Simulation summary

compound	case	method	remark	result
amorphous hydrogenated silicon carbonitride (a-SiCN:H) containing 21 at.% hydrogen (Si46N32C26H28 model)	one CH4 molecule, lowest-energy interstitial site of one cell, centre 2.46 Å from the nearest pristine host atom, shortest nonbonded contact H···H 2.21 Å, static configuration	r2SCAN+rVV10	the glass is a bond-switching model; for the intact gas, which may also react with the glass	rigid-host harmonic frequency ω of guest mode 13 (in descending order of frequency) 130 cm⁻¹; rigid-host harmonic frequency ω of guest mode 14 (in descending order of frequency) 100 cm⁻¹
organosilicate glass (SiCOH) with 25% of the bridging O atoms replaced by CH2 (Si32C16O48H32 supercell)	one Xe atom, site of lowest insertion energy in one supercell, nearest atom of the unperturbed glass 2.72 Å from its center, tightest contact Xe–H 2.89 Å, thermal motion neglected	r2SCAN+rVV10	the glass is a bond-switching model	harmonic wavenumber ν̃ of the highest-frequency guest mode in a rigid glass matrix 70 cm⁻¹; 2nd highest guest harmonic frequency in the frozen-host approximation 60 cm⁻¹; harmonic vibrational frequency of the guest's 3rd highest mode with the glass atoms frozen 30 cm⁻¹
SiN:H (amorphous, H content 20 at.%, model Si44N62H26)	one CO molecule, site of lowest insertion energy in one supercell, nearest atom of the unperturbed glass 2.99 Å from its center, tightest contact C–H 2.55 Å, thermal motion neglected	r2SCAN+rVV10	the glass is a bond-switching model; for the intact gas, which may also react with the glass	harmonic wavenumber ν̃ of the highest-frequency guest mode in a rigid glass matrix 2180 cm⁻¹; 2nd highest guest harmonic frequency in the frozen-host approximation 150 cm⁻¹; harmonic vibrational frequency of the guest's 3rd highest mode with the glass atoms frozen 110 cm⁻¹; rigid-host harmonic frequency ω of guest mode 4 (in descending order of frequency) 60 cm⁻¹; rigid-host harmonic frequency ω of guest mode 5 (in descending order of frequency) 50 cm⁻¹; rigid-host harmonic frequency ω of guest mode 6 (in descending order of frequency) 40 cm⁻¹
porous organosilicate glass (SiCOH) with two methyl groups to three Si (modelled as Si27C18O45H54)	one H2O molecule, at one cell's bottleneck, centred 2.07 Å from the nearest atom of the undisturbed glass, closest contact H to O 1.98 Å, at the transition state	r2SCAN+rVV10	the glass is a bond-switching model	rigid-host harmonic frequency ω of guest mode 7 (in descending order of frequency) 200 cm⁻¹; rigid-host harmonic frequency ω of guest mode 8 (in descending order of frequency) 150 cm⁻¹
hydrogenated amorphous silicon carbide (SiC:H) with 42% H (modelled as Si40C44H60)	one NO molecule, at one cell's bottleneck, in a ring of 9 Si and 9 C atoms, centred 1.84 Å from the nearest atom of the undisturbed glass, closest contact N to H 1.84 Å, at the transition state	r2SCAN+rVV10	the glass is a bond-switching model; the search can miss sites where the gas takes an electron or reacts; for the intact gas, which may also react with the glass	harmonic wavenumber ν̃ of the highest-frequency guest mode in a rigid glass matrix 1800 cm⁻¹; 2nd highest guest harmonic frequency in the frozen-host approximation 390 cm⁻¹; harmonic vibrational frequency of the guest's 3rd highest mode with the glass atoms frozen 290 cm⁻¹; rigid-host harmonic frequency ω of guest mode 4 (in descending order of frequency) 180 cm⁻¹; rigid-host harmonic frequency ω of guest mode 5 (in descending order of frequency) 170 cm⁻¹
amorphous hydrogenated silicon carbonitride (a-SiCN:H) containing 39 at.% hydrogen (Si36N22C28H54 model)	one HF molecule, site of lowest insertion energy in one supercell, nearest atom of the unperturbed glass 1.89 Å from its center, tightest contact H–N 1.34 Å, thermal motion neglected	r2SCAN+rVV10	the glass is a bond-switching model; for the intact gas, which may also react with the glass	harmonic wavenumber ν̃ of the highest-frequency guest mode in a rigid glass matrix 1300 cm⁻¹; 2nd highest guest harmonic frequency in the frozen-host approximation 1290 cm⁻¹; harmonic vibrational frequency of the guest's 3rd highest mode with the glass atoms frozen 1250 cm⁻¹; rigid-host harmonic frequency ω of guest mode 4 (in descending order of frequency) 360 cm⁻¹; rigid-host harmonic frequency ω of guest mode 5 (in descending order of frequency) 180 cm⁻¹; rigid-host harmonic frequency ω of guest mode 6 (in descending order of frequency) 110 cm⁻¹
a-TiO2	one Ar atom, site of lowest insertion energy in one supercell, nearest atom of the unperturbed glass 1.79 Å from its center, tightest contact Ar–O 2.58 Å, thermal motion neglected	r2SCAN+rVV10	a learned potential made the glass; bonds of the glass change	harmonic wavenumber ν̃ of the highest-frequency guest mode in a rigid glass matrix 220 cm⁻¹; 2nd highest guest harmonic frequency in the frozen-host approximation 130 cm⁻¹; harmonic vibrational frequency of the guest's 3rd highest mode with the glass atoms frozen 90 cm⁻¹
Si42C10O64 model of amorphous silicon oxycarbide containing 9 at.% carbon and no hydrogen	one HCl molecule, site of lowest insertion energy in one supercell, nearest atom of the unperturbed glass 3.16 Å from its center, tightest contact H–O 1.96 Å, thermal motion neglected	r2SCAN+rVV10	the glass is a bond-switching model; for the intact gas, which may also react with the glass	harmonic wavenumber ν̃ of the highest-frequency guest mode in a rigid glass matrix 2750 cm⁻¹; 2nd highest guest harmonic frequency in the frozen-host approximation 440 cm⁻¹; harmonic vibrational frequency of the guest's 3rd highest mode with the glass atoms frozen 360 cm⁻¹; rigid-host harmonic frequency ω of guest mode 4 (in descending order of frequency) 100 cm⁻¹; rigid-host harmonic frequency ω of guest mode 5 (in descending order of frequency) 60 cm⁻¹; rigid-host harmonic frequency ω of guest mode 6 (in descending order of frequency) 40 cm⁻¹
amorphous SiO2 (low density)	one HF molecule, site of lowest insertion energy in one supercell, nearest atom of the unperturbed glass 2.49 Å from its center, tightest contact H–O 1.59 Å, thermal motion neglected	r2SCAN+rVV10	the glass is a bond-switching model	harmonic wavenumber ν̃ of the highest-frequency guest mode in a rigid glass matrix 3360 cm⁻¹; 2nd highest guest harmonic frequency in the frozen-host approximation 880 cm⁻¹; harmonic vibrational frequency of the guest's 3rd highest mode with the glass atoms frozen 680 cm⁻¹; rigid-host harmonic frequency ω of guest mode 4 (in descending order of frequency) 240 cm⁻¹; rigid-host harmonic frequency ω of guest mode 5 (in descending order of frequency) 130 cm⁻¹; rigid-host harmonic frequency ω of guest mode 6 (in descending order of frequency) 100 cm⁻¹
amorphous Si4O5N2	one Cl2 molecule, at one cell's lowest site, centred 3.03 Å from the nearest atom of the undisturbed glass, closest contact Cl to O 2.96 Å, at rest	r2SCAN+rVV10	a learned potential made the glass; for the intact gas, which may also react with the glass	harmonic wavenumber ν̃ of the highest-frequency guest mode in a rigid glass matrix 540 cm⁻¹; 2nd highest guest harmonic frequency in the frozen-host approximation 150 cm⁻¹; harmonic vibrational frequency of the guest's 3rd highest mode with the glass atoms frozen 100 cm⁻¹; rigid-host harmonic frequency ω of guest mode 4 (in descending order of frequency) 90 cm⁻¹; rigid-host harmonic frequency ω of guest mode 5 (in descending order of frequency) 70 cm⁻¹; rigid-host harmonic frequency ω of guest mode 6 (in descending order of frequency) 50 cm⁻¹
carbon-doped oxide (SiCOH) with one CH3 per Si (amorphous Si22C22O33H66 model)	one Ne atom, site of lowest insertion energy in one supercell, nearest atom of the unperturbed glass 2.48 Å from its center, tightest contact Ne–H 2.69 Å, thermal motion neglected	r2SCAN+rVV10	the glass is a bond-switching model	harmonic wavenumber ν̃ of the highest-frequency guest mode in a rigid glass matrix 70 cm⁻¹; 2nd highest guest harmonic frequency in the frozen-host approximation 60 cm⁻¹; harmonic vibrational frequency of the guest's 3rd highest mode with the glass atoms frozen 40 cm⁻¹
sp²-hybridized amorphous BN	one Kr atom, site of lowest insertion energy in one supercell, nearest atom of the unperturbed glass 3.13 Å from its center, tightest contact Kr–B 3.16 Å, thermal motion neglected	r2SCAN+rVV10	the glass is a bond-switching model	harmonic wavenumber ν̃ of the highest-frequency guest mode in a rigid glass matrix 90 cm⁻¹; 2nd highest guest harmonic frequency in the frozen-host approximation 70 cm⁻¹; harmonic vibrational frequency of the guest's 3rd highest mode with the glass atoms frozen 30 cm⁻¹